DFT results

## β-Si3N4(0001) with 6.0 OH and 6.0 NH per nm², tricarbonyl(trimethylenemethane)ruthenium adsorbed on a full inhibitor layer of bis(dimethylamino)dimethylsilane (bound by SiMe2(NMe2)2 + H* → SiC4H12N* + C2H7N; 2.0 per nm²), 1.50 nm² cell
optB88-vdW//r2SCAN+rVV10 results
remark: not checked against measurements; the slab has a lower form
molecular adsorption energy (negative if bound): -0.57 eV

## Si0.5Ge0.5(100)-(2×1), with one Cl on each dimer atom, AsH3 adsorbed, 1.22 nm² cell
optB88-vdW//r2SCAN+rVV10 results
remark: not checked against measurements; one random arrangement of the alloy
molecular adsorption energy (negative if bound): -0.20 eV

## bare ruthenium(0001), tetrakis(dimethylamido)hafnium adsorbed on a full inhibitor layer of pyridine (bound by pyridine → pyridine*; 2.5 per nm²), 1.57 nm² surface unit cell
rev-vdW-DF2//r2SCAN+rVV10 results
remark: not checked against measurements
molecular adsorption energy (negative if bound): -0.77 eV

## amorphous HfO2 surface with an OH density of 6.7 nm⁻², tricarbonyl(trimethylenemethane)ruthenium adsorbed on a full inhibitor layer of acetylacetone (enol) (bound by Hacac + OH* → C5H7O2* + H2O; 3.3 per nm²), less one molecule per cell,, 1.19 nm² surface unit cell
rev-vdW-DF2//r2SCAN+rVV10 results
remark: not checked against measurements; one patch of a glass that a learned potential made
molecular adsorption energy (negative if bound): -0.42 eV

## amorphous Al2O3 with 7.2 OH per nm², MoO2Cl2 adsorbed on a full inhibitor layer of 1,2-ethanedithiol (bound by ethanedithiol + OH* → C2H5S2* + H2O; 2.7 per nm²), 1.11 nm² cell
rev-vdW-DF2//r2SCAN+rVV10 results
remark: not checked against measurements; includes a rearrangement of the surface; one patch of a glass that a learned potential made; the slab has a lower form
molecular adsorption energy (negative if bound): -0.90 eV

## bare copper(111), bis(ethylcyclopentadienyl)ruthenium adsorbed on a full inhibitor layer of methanethiol (bound by MeSH → CH3S* + ½ H2; 6.1 per nm²), 1.48 nm² surface unit cell
optB88-vdW//r2SCAN+rVV10 results
remark: not checked against measurements
molecular adsorption energy (negative if bound): -0.97 eV

## amorphous TiO2 with 4.1 OH per nm², (cyclopentadienyl)trimethoxohafnium adsorbed, 1.46 nm² cell
HSE06-D3(BJ)//r2SCAN+rVV10 results
remark: not checked against measurements; one patch of a glass that a learned potential made
molecular adsorption energy (negative if bound): -2.25 eV

## bare tungsten(110), tricarbonyl(trimethylenemethane)ruthenium adsorbed on a full inhibitor layer of pyridine (bound by pyridine → C5H4N* + ½ H2; 4.7 per nm²), 1.48 nm² surface unit cell
r2SCAN+rVV10 results
remark: not checked against measurements
molecular adsorption energy (negative if bound): -0.49 eV

## bare platinum(111), butylphosphonic acid adsorbed, 1.07 nm² surface unit cell
r2SCAN+rVV10 results
remark: its electronic state is in doubt
molecular adsorption energy (negative if bound): -1.63 eV

## bare molybdenum(110), triethylaluminium adsorbed on a full inhibitor layer of butanethiol (bound by BuSH → C4H9S* + ½ H2; 5.9 per nm²), less one molecule per cell,, 1.54 nm² surface unit cell
optB88-vdW//r2SCAN+rVV10 results
remark: not checked against measurements
molecular adsorption energy (negative if bound): -0.79 eV

## bare cobalt(0001), pentakis(dimethylamido)tantalum adsorbed, 0.84 nm² surface unit cell
rev-vdW-DF2//r2SCAN+rVV10 results
remark: this method missed its lab check on desorption; crowded by its periodic images
molecular adsorption energy (negative if bound): -1.18 eV

## methyl-terminated amorphous SiO2 with residual OH (2.8 Si-CH3 and 1.4 OH per nm²), a model of SiOCH, TiBr4 adsorbed on a full inhibitor layer of (dimethylamino)trimethylsilane (bound by SiMe3(NMe2) + H* → SiC3H9* + C2H7N; 0.7 per nm²), 1.45 nm² surface unit cell
optB88-vdW//r2SCAN+rVV10 results
remark: not checked against measurements; one patch of a glass that a learned potential made; the slab may have a lower form
molecular adsorption energy (negative if bound): -0.69 eV

## bare TiN(100), bis(ethylbenzene)molybdenum adsorbed on a full inhibitor layer of acetylacetone (enol) (bound by Hacac → C5H7O2* + ½ H2; 3.4 per nm²), less one molecule per cell,, 1.78 nm² cell
optB88-vdW//r2SCAN+rVV10 results
remark: not checked against measurements; its electronic state is in doubt
molecular adsorption energy (negative if bound): -0.95 eV

## bare NiSi(010) surface, indexed in Pnma with b as the shortest axis, MoCl5 adsorbed on a full inhibitor layer of aniline (bound by aniline → C6H6N* + H*; 2.7 per nm²), less one molecule per cell,, 1.13 nm² surface unit cell
r2SCAN+rVV10 results
remark: not checked against measurements; includes a rearrangement of the surface; the slab has a lower form
molecular adsorption energy (negative if bound): -3.46 eV

## amorphous MoO3 with 4.1 OH per nm² (a model of molybdenum's native oxide), MoCl5 adsorbed on a full inhibitor layer of 3-hexyne (bound by hexyne + H* → C6H11*; 2.7 per nm²), less one molecule per cell,, 1.46 nm² cell
HSE06-D3(BJ)//r2SCAN+rVV10 results
remark: not checked against measurements; one patch of a glass that a learned potential made
molecular adsorption energy (negative if bound): -0.53 eV

## pristine C54-TiSi2(001), HfCl4 adsorbed on a full inhibitor layer of trimethoxy(propyl)silane (bound by Si(nPr)(OMe)3 → SiC5H13O2* + CH3O*; 1.3 per nm²), less one molecule per cell,, 1.57 nm² surface unit cell
r2SCAN+rVV10 results
remark: not checked against measurements; the slab has a lower form
molecular adsorption energy (negative if bound): -3.91 eV